DFT results

InGaZnO4 quenched into the amorphous state at 270 K ps⁻¹, Zn atom (bonded to 4 O at 1.88 to 2.47 Å), pristine, quenched model 3; r²SCAN (remark: such values missed their lab check; a learned potential made the glass); ⁶⁷Zn quadrupole coupling C_Q (eQV_zz/h): 44.9 MHz; EFG tensor asymmetry: 0.49